Crystal  Functional  Remark  Thermochemical threshold energy at 0 K [eV]
gas-phase dissociative electron attachment e⁻ + TiF4(OMe2) → TiF3(OMe2) + F⁻  PBE0-D3(BJ)//ωB97X-D3(BJ)  not checked against measurements  2.10
gas-phase dissociative ionization e⁻ + WF6(SMe2) → WF6 + Me2S⁺ + 2 e⁻  ωB97M-V//ωB97X-D3(BJ)  not checked against measurements  8.72